compound, space group, method, volume per atom [Å3/atom]
ordered ZrS₁.₂₅Se₀.₂₅Te₀.₅, Pm, rVV10, 26.1